| Formula | Space group | System | Theory | Remark | Result |
|---|---|---|---|---|---|
| Lu2PbCl2 | #166 | - | rVV10 | - | density of states within about 0.2 eV of the Fermi energy 0.240 states/eV per atom; G_H 13.82 GPa; isotropic Young's modulus in the Voigt–Reuss–Hill (VRH) scheme 35.52 GPa; elastic stiffness constant C11 54.58 GPa; elastic stiffness constant C12 20.65 GPa; elastic stiffness constant C13 17.64 GPa |
| HfNb2Mo | P4/mmm | +4.5% shear strain between [001] and [100] | rMS-RPBEl | - | density of states within about 0.2 eV of the Fermi energy 1.186 states/eV per atom; mean Fermi velocity ⟨v_F⟩ 4.292 10⁵ m/s; energy relative to the unstrained structure 4.551 meV per atom; shear stress 1.905 GPa |
| Pb4SSe3 | #123 | - | PBEsol | doubtful: the gap is so narrow that the bands may be crossed or inverted | computed E_g (direct) 0.117 eV |
| InAl5P3N3 | #156 | - | PBEsol | - | elastic stiffness constant C44 42.19 GPa; ν (Hill average) 0.309; Vickers hardness (empirical model) 7.353 GPa; polycrystalline longitudinal sound velocity 7.247 km/s; polycrystalline transverse sound velocity 3.813 km/s; Debye temperature Θ_D from the average sound velocity 504.9 K |
| MgNbOsGa | #216 | - | PET-MAD-S 1.6+D3(BJ) (machine-learned potential) | - | E_form -0.25 eV/atom |
| Ag3AlGa2O6 | #12 | - | PBEsol | without LO-TO splitting | highest Γ-point phonon frequency 666 cm^-1 |
| Zn3IrSn8 | #221 | - | vdW-DF3-opt1 | - | density of states within about 0.4 eV of the Fermi energy 0.507 states/eV per atom |
| CaCuGa2Si | Imm2 | - | rSCAN | - | density of states within about 0.2 eV of the Fermi energy 0.194 states/eV per atom |